First-principles data

compound & symmetry & method & average volume per atom [Å³/atom] \\
\hline
Ba2NiF6 & P-3m1 & WC & 14.1 \\